DFT results

Task: estimate the DFT (r2SCAN) result for SrVF6 [Fm-3m].
Answer: cell volume per atom 19.3 Å³/atom

Task: estimate the DFT (r2SCAN) result for monoclinic ordered Hf0.75Zr0.25Ru [C2/m].
Answer: cell volume per atom 17.0 Å³/atom

Task: estimate the PET-OMat-S+D3(BJ) (machine-learned potential) result for TaAs2 [C2/m] (-2% biaxial strain in the (001) plane).
Answer: cell volume per atom 17.2 Å³/atom

Q: What does hybrid DFT (HSE06) give for RuIn3 [P42/mnm]?
A: The cell volume per atom is 22.3 Å³/atom.

Task: estimate the DFT (r2SCAN) result for orthorhombic ordered SnS0.25Se0.25Te0.5 [Cmmm] (P = 2 GPa).
Answer: cell volume per atom 28.2 Å³/atom

Task: estimate the DFT (PBEsol) result for MnPd7 [I4/mmm].
Answer: cell volume per atom 14.4 Å³/atom

Task: estimate the EAM (force field) result for tetragonal CuPt4Ni3 [P4/mmm].
Answer: cell volume per atom 12.7 Å³/atom

Task: estimate the vdW-DF2 result for trigonal Ga2Ir2ScSr [P-3m1].
Answer: cell volume per atom 22.0 Å³/atom